{"compound": "TaRhP", "space_group": "Pnma", "system": "point defect S(P), 1 in every 8 substituted", "method": "PBEsol", "substitution energy E_sub [eV]": 1.32}
{"compound": "LaRuFeSi2", "space_group": "I-4m2", "system": "point defect Zr(La), 1 in every 5 substituted", "method": "PBEsol", "substitution energy E_sub [eV]": 0.62}
{"compound": "MgYZn", "space_group": "P31m", "system": "point defect Al(Mg), 1 in every 9 substituted", "method": "r2SCAN", "substitution energy E_sub [eV]": -0.54}
{"compound": "SiN2", "space_group": "Pa-3", "system": "V substituting for Si, 1 in 16", "method": "mBEEF", "substitution energy E_sub [eV]": 2.51}
{"compound": "Li2PdTeO6", "space_group": "R3", "system": "point defect As(Te), 1 in every 4 substituted", "method": "HSE06", "remark": "doubtful: it includes the strain energy of another functional's geometry", "substitution energy E_sub [eV]": 1.20}
{"compound": "Au12Ge", "space_group": "Im-3", "system": "point defect Ga(Au), 1 in every 24 substituted", "method": "PET-OMat-S (machine-learned potential)", "substitution energy E_sub [eV]": -0.46}
{"compound": "Ti2NbB4", "space_group": "Immm", "system": "Ta substituting for Nb, 1 in 5", "method": "HSE06", "substitution energy E_sub [eV]": 0.01}
{"compound": "Hf6IrSb2", "space_group": "P31m", "system": "In substituting for Sb, 1 in 6", "method": "SevenNet-0 (machine-learned potential)", "substitution energy E_sub [eV]": 0.98}
{"compound": "VP2O7", "space_group": "P21", "system": "point defect Cr(V), 1 in every 4 substituted", "method": "AM05", "remark": "doubtful: it includes the strain energy of another functional's geometry", "substitution energy E_sub [eV]": 1.31}
{"compound": "Sc2TiGa9", "space_group": "P4/mmm", "system": "point defect Al(Ga) (site 4 of 4), 1 in every 18 substituted", "method": "vdW-DF2", "remark": "doubtful: it includes the strain energy of another functional's geometry", "substitution energy E_sub [eV]": -0.30}
{"compound": "ordered Hg0.6Zn0.4Te", "space_group": "Cm", "system": "point defect Cu(Zn), 1 in every 6 substituted", "method": "PET-OMat-S (machine-learned potential)", "substitution energy E_sub [eV]": 0.81}
{"compound": "Ba2Cu2SSe2", "space_group": "C2/m", "system": "point defect Mg(Cu), 1 in every 8 substituted", "method": "LDA", "remark": "doubtful: it includes the strain energy of another functional's geometry", "substitution energy E_sub [eV]": -0.78}